First-principles data

Calculations on the aqueous [Ru(C5H7O2)(OH)(H2O)3] complex (octahedral, singlet, ligand bound by 2 carbonyl O; ligand, in any protonation state: acetylacetonate) with ωB97M-V/SMD//B3LYP-D4 with no outer waters yield a net atomic charge of ruthenium from intrinsic atomic orbitals of 0.87 e, an intrinsic atomic orbital charge on the acetylacetonate ligand of -0.57 e, a net charge of the coordinated OH group in the intrinsic atomic orbital basis of -0.69 e, a mean IAO charge of the aqua ligands of 0.13 e and an IAO charge on the most positive H of 0.429 e.